DFT results

Crystal; Theory; Length of the breaking Rh-C bond in the transition state [Å]; ν‡ (magnitude of the imaginary frequency, fixed slab) [1/cm]; Q_ads^TS (Bader, net) [e]; Zero-point energy correction to the forward activation energy [eV]
Rh(CH2CHCH2)(CO)(a) → Rh(CH2CHCH2)(a) + CO(a) on the rhodium (100) surface; rev-vdW-DF2; 2.69; 84; -0.35; -0.01